## the intermediate in the aqueous oxidation of the Si-H bond of Si-H at a corner of a ten-atom cage cut from silicon and capped with H, as on a (111) face (a cluster model of silicon) by ClO⁻, 3 further explicit waters, etchant at 1 mol/L, multistep oxidation; at this point: adduct
ωB97M-V/SMD//B3LYP-D4 results
Wiberg bond index of the Si–H bond to the leaving group: 0.89
q_IAO(central Si): 0.36 e
net atomic charge of the leaving H from IAO population analysis: -0.14 e
Si-O Wiberg bond order (new bond): 0.35

## intermediate in the aqueous cleavage of the Si-H bond of SiH(SiH3)F-H (a cluster model of silicon) by F⁻, 3 further explicit waters, etchant at 1 mol/L, associative path; at this point: adduct
ωB97M-V/SMD//B3LYP-D4 results
Wiberg bond index of the Si–H bond to the leaving group: 0.90
q_IAO(central Si): 0.95 e
net atomic charge of the leaving H from IAO population analysis: -0.20 e

## the transition state in the aqueous cleavage of the Si-H bond of SiH(SiH3)2-H (a cluster model of silicon) by HF, no further explicit waters, etchant at 1 mol/L, direct path with no adduct; at this point: Si-F forms, Si-H breaks and H transfer
ωB97M-V/SMD//B3LYP-D4 results
Wiberg bond index of the Si–H bond to the leaving group: 0.37
q_IAO(central Si): 0.48 e
net atomic charge of the leaving H from IAO population analysis: -0.02 e
Wiberg bond index of the forming Si–F bond: 0.16

## second transition state in the aqueous oxidation of the Si-H bond of Si(SiH3)2(OH)-H (a cluster model of silicon) by peracetic acid with HF, 3 further explicit waters, etchant at 1 mol/L, its parts already together, multistep oxidation; at this point: 4 H transfers
ωB97M-V/SMD//B3LYP-D4 results
Wiberg bond index of the Si–H bond to the leaving group: 0.90
q_IAO(central Si): 0.64 e
net atomic charge of the leaving H from IAO population analysis: -0.14 e

## second transition state in the aqueous cleavage of the Si-H bond of Si(SiH3)3-H (a cluster model of silicon) by HF2⁻, 6 further explicit waters, etchant at 1 mol/L, associative path; at this point: Si-H breaks and 2 H transfers
ωB97M-V/SMD//B3LYP-D4 results
Wiberg bond index of the Si–H bond to the leaving group: 0.34
q_IAO(central Si): 0.40 e
net atomic charge of the leaving H from IAO population analysis: -0.28 e

## first intermediate in the aqueous cleavage of the Si-H bond of SiH2(NH2)-H (a cluster model of hydrogen-rich nitride or polysilazane) by HF2⁻, 3 further explicit waters, etchant at 1 mol/L, associative path; at this point: adduct
ωB97M-V/SMD//B3LYP-D4 results
Wiberg bond index of the Si–H bond to the leaving group: 0.91
q_IAO(central Si): 1.02 e
net atomic charge of the leaving H from IAO population analysis: -0.19 e
Si-F Wiberg bond order (new bond): 0.43

## transition state in the aqueous cleavage of the Si-H bond of Si-H on the dimer of a nine-atom cage cut from Si(100) and capped with H (a cluster model of silicon) by HF with H3O⁺, 3 further explicit waters, etchant at 1 mol/L, its parts already together, direct path with no adduct; at this point: Si-F forms, Si-H breaks and H transfer
ωB97M-V/SMD//B3LYP-D4 results
Wiberg bond index of the Si–H bond to the leaving group: 0.42
q_IAO(central Si): 0.52 e
net atomic charge of the leaving H from IAO population analysis: -0.27 e
Wiberg bond index of the forming Si–F bond: 0.47

## the second transition state in the aqueous oxidation of the Si-H bond of Si(SiH3)(OH)2-H (a cluster model of silicon) by peracetic acid, 3 further explicit waters, etchant at 1 mol/L, multistep oxidation; at this point: H-O forms, Si-H breaks and O-O breaks
ωB97M-V/SMD//B3LYP-D4 results
Wiberg bond index of the Si–H bond to the leaving group: 0.63
q_IAO(central Si): 1.31 e
net atomic charge of the leaving H from IAO population analysis: -0.17 e